Calculated properties

LiZnPO4 (lithium zinc phosphate) (I-4, No. 82) (+2% uniaxial strain along [001]) was studied in HSE06@PBE, where its calculated bandgap energy equals 6.16 eV.
Within r²SCAN, pyrochlore La2Ti2O7 (Fd-3m) (-1% biaxial strain in the (001) plane) is found to have a calculated bandgap energy of 3.26 eV. Experimentally, unstrained La2Ti2O7 (monoclinic perovskite, P21) has a band gap of 3.8 eV.
Within HSE06@PBE, SnGe2SiO8 (C2/m, No. 12) (+0.5% biaxial strain in the (001) plane) is found to have a calculated bandgap energy of 3.73 eV.
β-brass (CuZn) (-1.2% biaxial strain in the (110) plane) was studied in PBEsol, where its calculated bandgap energy equals 0.00 eV. Measurements on unstrained CuZn (Pm-3m) find a band gap of 0 eV (metallic, no gap).